CoGe2As4 [P-3m1, trigonal] was studied in DFT (r2SCAN), where its V/N equals 21.1 Å³ per atom.
Bi16Se3 [R-3m, rhombohedral] was studied in optB88-vdW, where its V/N equals 34.9 Å³ per atom.
Within r2SCAN+rVV10, Ge5SbTe7 [Cm] is found to have a V/N of 28.1 Å³ per atom.
Within vdW-DF3-opt2, Pb3Ta2S4 [R-3m] is found to have a V/N of 22.7 Å³ per atom.
Within r2SCAN+U, BaPb2F6 [Pnma] is found to have a V/N of 16.6 Å³ per atom.
Within DFT (r2SCAN), Rh2Au3Zn3 [Pmma] is found to have a V/N of 15.1 Å³ per atom.
RuSi [I4/mmm, tetragonal] was studied in DFT (r2SCAN), where its V/N equals 13.3 Å³ per atom.
LiCuHgSiS4 [I-4, tetragonal] was studied in hybrid DFT (HSE06), where its V/N equals 20.0 Å³ per atom.